## Ti-Ta-Mo compound Ti2TaMo3, (110) thin film, about 9 Å thick, with tungsten in place of the outermost titanium
HISS results
density of states within about 0.2 eV of the Fermi level: 0.572 states/eV per atom

## Mg-Nb-Zn compound MgNbZn2 (#123)
DFT (LDA) results
remark: doubtful: it includes the strain energy of another functional's geometry
energy of formation: -0.06 eV per atom

## strontium copper tungsten oxide (SrCuW2O8) (#2)
DFT-r2SCAN results
lattice constant a: 4.851 Å
lattice constant b: 5.907 Å
lattice constant c: 6.540 Å

## Ta-Rh-Cu compound TaRhCu2 (#119)
DFT-r2SCAN results
lattice constant a: 3.761 Å
lattice constant c: 7.662 Å

## Sc-Zn-Al compound Sc3Zn4Al2 (#12), (001)-oriented surface, 14.5 Å thick film
DFT-HSE06 results
density of states within about 0.2 eV of the Fermi level: 0.394 states/eV per atom

## Sc-Ir-Zn-In compound Sc8Ir4ZnIn (#12)
DFT (LDA) results
calculated band gap: 0.00 eV

## Ca8As5Se (#82), Si substitutional on As (site 1 of 2), 1 out of 10
SG4 results
density of states within about 0.4 eV of the Fermi level: 0.389 states/eV per atom

## molybdenum rhenium selenide (Mo3ReSe8) (#44)
rVV10 results
density of states within about 0.4 eV of the Fermi level: 0.256 states/eV per atom

## orthorhombic lanthanum gallium oxide (#62), Ge substitutional on O (site 1 of 2), 1 out of 24
DFT-HSE06 results
lattice constant a: 6.251 Å
lattice constant b: 7.521 Å
lattice constant c: 5.761 Å
mean distance from the doped site to its 2 nearest neighbours: 2.157 Å
change in volume per atom: 12.95 %

## iridium cobalt copper silicide (IrCoCuSi) (#216)
r²SCAN+rVV10+SOC results
density of states within about 0.4 eV of the Fermi level: 0.568 states/eV per atom

## Mn-Ni-Al compound MnNi2Al3 (#123), (110)-oriented surface, 4.0 Å thick film
DFT-PBEsol results
density of states within about 0.2 eV of the Fermi level: 0.653 states/eV per atom
spin polarisation near the Fermi level: -18.75 %
largest spin moment on one atom: 3.103 μB

## Zr-Pt-Pd-Ga compound Zr2PtPdGa2 (#187), (11-20)-oriented surface, 6.7 Å thick film
MACE-MPA-0 (machine-learned potential) results
surface energy: 1.61 J/m²

## Rb2MgCl2Br2 (#139), (100)-oriented surface, 12.5 Å thick film
TASK results
remark: doubtful: the result may have an error that comes from the set-up or the analysis
calculated smallest direct gap: 6.029 eV

## titanium (Ti) (#191), substitutional Bi atom (11-fold site), 1 out of 36
MS1 results
density of states within about 0.4 eV of the Fermi level: 1.068 states/eV per atom

## Ba4P2O (#64), (110)-oriented surface, 9.7 Å thick film
DFT-r2SCAN results
ionization potential: 2.52 eV

## In2Al4PSb5 (#1), neutral In-on-Al antisite defect (site 4 of 4), relative to the pure elements, supercell of 24 atoms
BEEF-vdW results
remark: doubtful: it includes the strain energy of another functional's geometry
defect formation energy: 0.52 eV